r2SCAN+rVV10 with HSE06 band edges predicts that a gold interstitial in α-germanium monotelluride (remark: a lower state may be missing; a further charge may be stable; this method missed its lab check) has a highest stable defect charge state of 1 e and a lowest stable charge state q of 0.00 e.
HSE06 hybrid DFT predicts that C on O's site next to P on Si's site in α-quartz SiO2 (space group P3221) (charge 0, spin 1/2, about C1 symmetry, nucleus: O with 2 Si at 1.60 to 1.62 Å, 2.77 Å from the atom with the most spin) has an oxygen-17 hyperfine interaction tensor eigenvalue closest to zero of -1.08 MHz, a ¹⁷O A-tensor eigenvalue of intermediate magnitude of -1.46 MHz, a ¹⁷O HFC principal value A_ii (greatest in magnitude) of -4.11 MHz and an A_iso^core(¹⁷O) of 0.40 MHz.
r2SCAN meta-GGA predicts that a Ga atom (bonded to 5 O at 1.91 to 1.99 Å) in underdense amorphous InGaZnO₄ of density 5.53 g/cm³ (defect-free, quenched sample 2) (remark: such values missed their lab check; a learned potential made the glass) has a ⁷¹Ga quadrupolar coupling constant C_Q of 15.7 MHz and an electric field gradient asymmetry parameter of 0.46.
r2SCAN molecular dynamics predicts that a recoil event initiated on the germanium sublattice of ordered Si₀.₅Ge₀.₅ (space group F-43m, cubic) (bonded to 4 Si, 144-atom cell at 0 K, kicked along [0.32 -0.48 1], 26° from pointing at a bonded neighbour, on a line that passes 1.1 Å from the Si atom 2.2 Å ahead) has a peak displacement of the struck atom (6.91 eV recoil) of 1.34 Å, a peak displacement of the struck atom (8.29 eV recoil) of 1.61 Å, a peak displacement of the struck atom (9.95 eV recoil) of 2.02 Å, a peak displacement of the struck atom (11.9 eV recoil) of 2.56 Å, a peak displacement of the struck atom (14.3 eV recoil) of 3.13 Å and a peak displacement of the struck atom (15.7 eV recoil) of 3.34 Å.
r2SCAN meta-GGA gives interstitial H in amorphous Ga2O3 (charge -1, with H bonded to Ga at 1.57 Å, Ga at 2.17 Å, and 2.40 Å from the nearest O) (remark: a learned potential made the glass; this method's wavenumbers just missed their lab check) a maximum harmonic vibrational wavenumber of H of 1917 1/cm and a H Bader charge of -0.47 e.
transition-state theory on r2SCAN+rVV10 predicts that the reaction Ru(tmm)(CO)3 → Ru(tmm)(CO)2* + CO* (Ru(tmm)(CO)3 = tricarbonyl(trimethylenemethane)ruthenium) at a full inhibitor layer of benzenethiol (bound by PhSH → C6H5* + S* + ½ H2; 1.9 per nm²) on pristine Ru(0001) (1.57 nm² cell, gas at 10 Pa) (remark: not checked against measurements; from a constrained structure, not a true saddle; the inhibitors move aside, over an unknown barrier; the top may be a constrained point on the way into the layer; with estimated vibrations) has a log10 of the net rate per site in s⁻¹ at 150 °C, ignoring competing reactions of -8.5, a log10 of the net rate per site in s⁻¹ at 250 °C, ignoring competing reactions of -7.0 and a log10 of the net rate per site in s⁻¹ at 350 °C, ignoring competing reactions of -6.0.
r2SCAN+rVV10 predicts that polar orthorhombic (Pca21) HfO2 with Ga on 18.8% of the cation sites and compensating vacancies on 4.69% of the O sites (stress-free, one quasi-random Hf26Ga6O61 cell) (remark: not checked against measurements) has an orientationally averaged ε_∞ of 4.56.
PBEsol (partly with r2SCAN force constants) + T-matrix and Boltzmann transport gives a silicon interstitial in gallium(III) nitride (charge +4, no free-carrier scattering, 1e20 defects/cm³, averaged over directions) (remark: the same calculation in r2SCAN missed its lab check on dopants that give free carriers; the defect's scattering is probably a little low) a κ_L (300 K, massless defect, IFC perturbation only) of 78.5 W/mK.
PBE0-D3(BJ)//ωB97X-D3(BJ) predicts that the reaction CrOCl₂(g) + e⁻ → CrCl₂⁺(g) + O⁻(g) + e⁻ (remark: not checked against measurements) has a thermochemical onset at 0 K of 12.75 eV.
HSE06 on r2SCAN geometries gives gallium(III) arsenide (space group F-43m, cubic) (in tension along [210], other stresses relaxed) (remark: on a coarse k-mesh that may miss the band edges) a band-gap energy at the highest point of the r2SCAN stress–strain curve of 0.00 eV.
a mean-field microkinetic model on RPBE//rev-vdW-DF2 (worse than guessing on published processes) predicts that thermal ALD of Mo on Mo(110) from MoF6, then AlH3(N(CH3)3) (doses: 10 Pa for 2 s then 100 Pa for 10 s, with 5 s purges) (remark: this model missed its lab check; some by-products' volatility is assumed; saturation is unsure, as dense layers rebuild the surface; the cycles deposit an excess of the co-reactant's metal, off the film's composition; the co-reactant alone keeps depositing its own metal; the outcome rests on a by-product's vapour pressure, which is very unsure; the cycles swing, perhaps falsely, and their mean is taken) has a net Mo GPC at 200 °C of 1.4 atoms/nm².
PBEsol + Boltzmann transport with a constant mean free path predicts that ScPdGa (space group Pnma) (r2SCAN structure, axes b < a < c) (remark: the same calculation in r2SCAN missed its lab check; so anisotropic that a polycrystal's value can lie far from the mean) has a Hall carrier concentration n_H at 295 K (from the magnitude of the mean R_H) of 7.23 ×10²² cm⁻³ and a Hall mobility per nm of mean free path at 295 K of 0.660 cm²/(V s).